Calculated properties

revPBE gives FeNiO₂ (space group C2/m, no. 12) (+2% biaxial strain in (100), no Poisson relaxation) a largest local magnetic moment (spin contribution) of 3.563 μB, an E_strain of 8.140 meV per atom and a ⟨σ_∥⟩ (tension positive) of 5.938 GPa. DFT (PBEsol) gives corundum V₂O₃ ((101̄0)-plane biaxial strain: -1%) a largest local magnetic moment (spin contribution) of 1.010 μB, an E_strain of 2.582 meV per atom and a ⟨σ_∥⟩ (tension positive) of -3.992 GPa. In the lab, unstrained V2O3 (R-3c) shows an ordered moment of 1.2 μB (for V). DFT (LDA) predicts that MnS (space group Cmc2₁, no. 36) (-0.75% strain applied along the [100] axis) has a largest local magnetic moment (spin contribution) of 3.698 μB. Experiment gives unstrained MnS (α, Fm-3m) an ordered moment of 5 μB (for Mn, 4.2 K). PBE+U predicts that Li₄Cu₂Mn₂O₇ (space group C2/m, no. 12) has a largest local magnetic moment (spin contribution) of 3.830 μB. DFT (LDA) predicts that HfTi₂VO₈ (space group Pm, no. 6) (+2.4% uniaxial deformation along [100], cell otherwise fixed) has a largest local magnetic moment (spin contribution) of 0.940 μB. hybrid DFT (HSE06) gives Sr2NiTeO6 (space group I4/m) (+1% uniaxial strain along [001]) (remark: not the ground state) a largest local magnetic moment (spin contribution) of 1.729 μB. DFT (PBE) predicts that W₃Mn₃B (space group Fd3̄m, no. 227) has a largest local magnetic moment (spin contribution) of 0.880 μB. HSEsol predicts that Sr₂RuFeO₆ (space group P4/mmm, no. 123) (+1.5% strain applied along the [110] axis) has a largest local magnetic moment (spin contribution) of 3.969 μB. DFT (LDA) predicts that a sheet of CrCl₃ has a largest local magnetic moment (spin contribution) of 2.708 μB. DFT (LDA) gives VSnS₄ (space group P3m1, no. 156) (AFM, alternating (0001) planes) a largest local magnetic moment (spin contribution) of 1.054 μB. rev-vdW-DF2 predicts that CoCl₂ (space group C2/m, no. 12) (in the unit cell of FeCl₂) has a largest local magnetic moment (spin contribution) of 2.441 μB. In experiments on unstrained CoCl2 (rhombohedral, R-3m), the ordered moment is 3 μB (for Co, neutron diffraction). PBE+U gives Y₂Ni₂Ga₂O₉ (space group Pbam, no. 55) a largest local magnetic moment (spin contribution) of 1.560 μB.